Simulation summary

| compound | case | functional | remark | surface-modification-induced change in vacuum level relative to the electrostatic potential at the slab center [eV] |
|---|---|---|---|---|
| formerly bare MgO(100) after exchanging 5.7 O per nm² for Br at 2 Br per O | 1.41 nm² cell | rev-vdW-DF2//r²SCAN+rVV10 | a rebuilt layer, which a real surface needn't reach | 2.23 |
| initially uncovered monoclinic-phase WO3 (001) facet following adsorption of 2.8 HBr per square nanometre | 1.08 nm² cell | RPBE//r²SCAN+rVV10 | - | 0.07 |
| (0001) face of β-Si3N4 (6.0 OH + 6.0 NH per nm²) after adsorption of 0.7 HF per nm² | 1.50 nm² cell | HSE06//r²SCAN+rVV10 | the starting surface has a lower form | -0.66 |
| 4H-SiC(000-1), with one H on each top C atom, after replacing 9.2 H per nm² by Br | 0.98 nm² cell | r²SCAN+rVV10 | a rebuilt layer, which a real surface needn't reach; on the hexagonally stacked one of this polytype's two terraces; this method missed its lab check on level shifts | 2.40 |
| initially bare rutile GeO2(110), after adsorbing 8.4 HCl per nm² | 1.07 nm² cell | rev-vdW-DF2//r²SCAN+rVV10 | sensitive to the slab's thickness | 0.30 |
| anatase TiO2(001) fluorinated with 4.7 terminal F nm⁻², with 1.6 O nm⁻² each exchanged for 2 F | 1.28 nm² cell | RPBE//r²SCAN+rVV10 | a rebuilt layer, which a real surface needn't reach | 0.08 |
| initially bare α-MoO3(010) slab carrying 1.5 adsorbed HBr per nm² | 1.29 nm² cell | rev-vdW-DF2//r²SCAN+rVV10 | the slab may be too thin | -0.04 |
| hydroxylated monoclinic ZrO2(001) with 7.5×10¹⁴ bridging OH/cm², after adsorbing 7.5×10¹⁴ HCl/cm² | 1.07 nm² cell | HSE06//r²SCAN+rVV10 | a rebuilt layer, which a real surface needn't reach | 1.27 |
| initially clean α-Al2O3(1-102) slab in which 1.6 oxygen atoms per nm² have each been exchanged for 2 Cl | 1.22 nm² cell | HSE06//r²SCAN+rVV10 | a rebuilt layer, which a real surface needn't reach | 1.03 |
| mixed H/F-terminated Ge(100)-(2×1), made from the one-H-per-dimer-atom surface by replacing 3.1 H per nm² with F | 1.28 nm² cell | RPBE//r²SCAN+rVV10 | r2SCAN+rVV10 missed its lab check on level shifts | 1.11 |
| Si0.5Ge0.5(100) with the buckled-dimer p(2×2) reconstruction, originally bare, with an adsorbed Cl density of 1.6 atoms nm⁻² | 1.23 nm² cell | rev-vdW-DF2//r²SCAN+rVV10 | one random arrangement of the alloy; r2SCAN+rVV10 missed its lab check on level shifts | 0.37 |
| SnO2(110) (rutile, initially clean) following 1:2 O-to-F exchange of 4.7 O/nm² | 1.29 nm² cell | HSE06//r²SCAN+rVV10 | sensitive to the slab's thickness | 1.67 |
| hydroxylated tetragonal SrTiO3(001) surface with SrO termination in reconstructed form, carrying OH that bridge two Sr and lattice OH, after 6.6 OH per nm² were exchanged for Br | 1.21 nm² cell | r²SCAN+rVV10 | a rebuilt layer, which a real surface needn't reach | 2.91 |
| initially bare hexagonal La2O3(0001), after adsorbing 3.3 HBr per nm² | 1.20 nm² cell | rev-vdW-DF2//r²SCAN+rVV10 | a rebuilt layer, which a real surface needn't reach | 0.73 |
| formerly bare GaN(10-10) after exchanging 1.0 N per nm² for F at 3 F per N | 0.99 nm² cell | RPBE//r²SCAN+rVV10 | - | 1.26 |
| bare 2×2-reconstructed Si(111) containing adatoms and rest atoms, following fluorine adsorption to 2.6 × 10¹⁴ cm⁻² | 1.53 nm² cell | RPBE//r²SCAN+rVV10 | a rebuilt layer, which a real surface needn't reach; r2SCAN+rVV10 missed its lab check on level shifts | 0.41 |